DFT results

Task: estimate the HSE06 on r²SCAN geometries result for an O atom (bonded to 4 Zn; 2.74 Å from the defect) at interstitial H (charge -1; as H on metal; nearest metals Zn at 1.6 Å, Zn at 1.7 Å, Zn at 2.4 Å, Zn at 2.4 Å and Zn at 3.0 Å) in amorphous Ga-Zn-O with Ga:Zn = 1:5 (remark: such values missed their lab check; a learned potential made the glass; usually not the lowest form at this charge).
Answer: ¹⁷O C_Q -2.48 MHz